DFT results

| Formula | Symmetry | Functional | Remark | Result |
|---|---|---|---|---|
| LiO2RbZn | I-4m2, tetragonal | DFT-HSE06 | - | computed energy gap 3.9 eV |
| Ta2Mo2CN | P-3m1 | DFT-HSE06 | - | formation energy per atom -0.4 eV/atom |
| PdSb2Sn | Cmmm, orthorhombic | DFT-HSE06 | - | minimum optical phonon frequency ω_min at the Γ point (imaginary modes negative) 46.59 cm⁻¹ |
| AgGa2LiS4 | I-42m, tetragonal | DFT-PBEsol | without LO-TO splitting | maximum zone-center phonon frequency (no LO-TO splitting) 407 cm⁻¹ |